Simulation summary

DFT-HSE06 predicts that intermetallic Ni<sub>7</sub>Li<sub>4</sub>Cu in Pm, monoclinic (remark: doubtful: it includes the strain energy of another functional's geometry) has a formation energy referenced to the Pmm2 phases of Ni<sub>7</sub>Cu<sub>5</sub> and Ni<sub>7</sub>Li<sub>5</sub> of -14.78 meV per atom.
DFT-HSE06 predicts that Li3Hg2In3S8 in P-4 has a C<sub>44</sub> of 27.63 GPa, a Poisson's ratio (Hill) of 0.320, an aggregate compressional wave velocity V<sub>P</sub> of 3.889 km/s, a transverse sound velocity v<sub>t</sub> of the polycrystalline aggregate of 2.003 km/s and an elastic-constant Debye temperature T<sub>D</sub> of 232.8 K.
r2SCAN+D3(BJ)-ATM predicts that a neutral Ti antisite on the Ru site (Ti<sub>Ru</sub>) (site 2 of 3) in titanium ruthenium antimonide Ti<sub>2</sub>Ru<sub>3</sub>Sb<sub>2</sub> in R3m, rhombohedral (supercell size: 28 atoms) (remark: doubtful: the moment doesn't fit the electron count, so bands are partly filled on this k-mesh) has a total spin magnetic moment of the cell of 3.445 μB and a largest local spin magnetic moment μ<sub>spin</sub> of 1.196 μB.
SevenNet-0 (machine-learned potential) predicts that a neutral Mo-site vacancy (V<sub>Mo</sub>) in filled beta-Mn-type Ni<sub>2</sub>Mo<sub>3</sub>N (24-atom host supercell, chemical potentials taken from the elemental phases) has an E<sub>form</sub> of 1.9 eV.
TASK predicts that the europium platinum silicide EuPtSi in P2<sub>1</sub>3, cubic has a density of states N(E) averaged over approximately E<sub>F</sub> ± 0.4 eV of 2.305 states/eV per atom, an electron spin polarization in an energy window around E<sub>F</sub> of 92.30 % and a largest local spin magnetic moment μ<sub>spin</sub> of 6.495 μB.
DFT-PBEsol predicts that LaYbSeS2 in Cmc21 (remark: 4f levels left out) has a calculated bandgap of 0.5 eV.
DFT-r2SCAN predicts that a neutral Mo-site vacancy (V<sub>Mo</sub>) in hafnium zirconium molybdenum nitride HfZrMoN<sub>3</sub> in P-6m2, hexagonal (supercell size: 48 atoms) has a density of states N(E) averaged over approximately E<sub>F</sub> ± 0.4 eV of 0.474 states/eV per atom.
DFT (LDA) predicts that the (010) surface of Ba2CaUO6 in P21/c (9.1 Å film) has a calculated direct gap E<sub>g</sub>,dir of 1.404 eV.
AM05 predicts that a neutral Fe-on-Si antisite in ZrFe2Si in Fm-3m (32-atom cell, from the pure elements) (remark: doubtful: it includes the strain energy of another functional's geometry) has an E<sub>form</sub> of 2.8 eV.
DFT-r2SCAN predicts that a neutral Se-site vacancy (V<sub>Se</sub>) (site 2 of 2) in Y<sub>4</sub>CNSe<sub>2</sub> in P2/m, monoclinic (32-atom host supercell, chemical potentials taken from the elemental phases) has an E<sub>form</sub> of 4.4 eV.
TM predicts that the manganese gallium germanide MnGaGe in P4/nmm, tetragonal has a density of states N(E) averaged over approximately E<sub>F</sub> ± 0.4 eV of 0.422 states/eV per atom, an electron spin polarization in an energy window around E<sub>F</sub> of -26.27 % and a largest local spin magnetic moment μ<sub>spin</sub> of 1.849 μB. When it is measured, the ordered moment is 1.66 μB (Cu2Sb type, for Mn, M(I) site).
DFT-PBEsol gives a (11-20)-oriented Zn<sub>2</sub>Cd<sub>3</sub>Se<sub>2</sub>Te<sub>3</sub> surface in R3m, rhombohedral (8.7 Å thin film) a calculated direct gap E<sub>g</sub>,dir of 1.432 eV.
DFT (LDA) gives a Sb-for-Se substitution (Sb<sub>Se</sub>) in zinc selenide ZnSe in P4<sub>2</sub>/mnm, tetragonal (sublattice concentration 1/16) (remark: doubtful: it includes the strain energy of another functional's geometry) a substitutional energy of 2.5 eV.
rev-vdW-DF2 predicts that a Sn-for-Al substitution (Sn<sub>Al</sub>) in strontium zirconium aluminum oxide Sr<sub>3</sub>ZrAl<sub>2</sub>O<sub>9</sub> in P-3m1, trigonal (sublattice concentration 1/4) has a density of states N(E) averaged over approximately E<sub>F</sub> ± 0.4 eV of 0.495 states/eV per atom.
DFT-HSE06 gives the (11-20) facet of cesium platinum fluoride Cs<sub>2</sub>PtF<sub>6</sub> in P-3m1, trigonal (12.4 Å thin film) a calculated bandgap of 4.5 eV.
DFT-r2SCAN predicts that ZnAgCuSiSe<sub>2</sub>Te<sub>2</sub> in C2, monoclinic has a formation energy of -0.3 eV atom⁻¹.